{"compound": "CoPt5", "space_group": "C2/m", "system": "P = 16 GPa", "method": "r²SCAN+rVV10", "net magnetization [μ_B/atom]": 0.62}